First-principles data

1. (010) orthorhombic RuB surface [No. 71], 9.8 Å film: PET-OMAD-S (machine-learned potential) surface energy 3.40 J/m²
2. (110) tetragonal RbKCdO$_{2}$ surface [No. 107], 11.3 Å film: MACE-MPA-0 (machine-learned potential) surface energy 0.16 J/m²
3. Ru5RhPt2 [P3m1], (11-20) surface, 5.4 Å film: r2SCAN+SOC (remark: doubtful: it includes the strain energy of another functional's geometry) surface energy 3.00 J/m²
4. (100) monoclinic Cu$_{5}$Ge surface [No. 12], 15.3 Å film: DFT-LDA (remark: doubtful: it includes the strain energy of another functional's geometry) surface energy 1.69 J/m²
5. (100) orthorhombic Sc$_{2}$Pt$_{5}$Zn surface [No. 55], 11.1 Å film: r2SCAN meta-GGA surface energy 2.07 J/m²
6. SrRh2O6 [P-31m], (11-20) surface, 10.4 Å film: r2SCAN+D3(BJ)-ATM (remark: doubtful: it includes the strain energy of another functional's geometry) surface energy 1.13 J/m²
7. Co2Sb3 [R-3c], (10-11) surface, 5.2 Å film: GGA-PBEsol surface energy 1.15 J/m²
8. (0001) rhombohedral NiCu$_{8}$Ga$_{6}$ surface [No. 148], 9.9 Å film: HSE06 hybrid DFT (remark: doubtful: it includes the strain energy of another functional's geometry) surface energy 1.05 J/m²